{"compound": "Sn₃Ti₂", "space_group": "Cmce", "method": "r²SCAN", "K0 [GPa]": 95}
{"compound": "Pd₇Mn₃", "space_group": "I4/mmm", "method": "r²SCAN", "shear modulus μ [GPa]": 58, "Young's modulus (Y) [GPa]": 155}
{"compound": "Fe₂Lu", "space_group": "P6₃/mmc", "method": "r²SCAN", "calculated density [g/cm3]": 10.06, "energy relative to competing phases [meV atom⁻¹]": 20, "E_coh per atom [eV per atom]": 4.60, "total DOS at the Fermi energy [per eV per atom]": 0.97}
{"compound": "irarsite (IrAsS)", "space_group": "P2₁3", "system": "light: lamp, lifetime: 1, gap: G0W0, bands: semilocal", "method": "a photovoltaic cell's simulation (drift-diffusion, with G0W0's gap and AMSET on r2SCAN's bands)", "η_cell under lamp irradiation [%]": 2.03, "open-circuit photovoltage under lamp light [V]": 1.06, "short-circuit current per unit incident power under lamp illumination [mA/W]": 24, "fill factor (FF) under the lamp [%]": 81}